Simulation summary

Formula; Symmetry; Functional; Mean Bader basin volume (W) [Å³]; Mean Bader basin volume (Ru) [Å³]; Mean Bader basin volume (Ir) [Å³]
W5RuIr4; P4/mmm; DFT (r2SCAN); 13.3; 15.2; 16.7